Computed values

Pb₃SnO₄ (space group Imma, #74) by SevenNet-l3i5 (machine-learned potential) (remark: doubtful: it includes the strain energy of another functional's geometry) => ΔE vs. P4mm order -14.46 meV/atom
ScGa₂AlN₄ (space group Cm, #8) by DFT-LDA (remark: doubtful: it includes the strain energy of another functional's geometry) => ΔE vs. P4mm order -14.36 meV/atom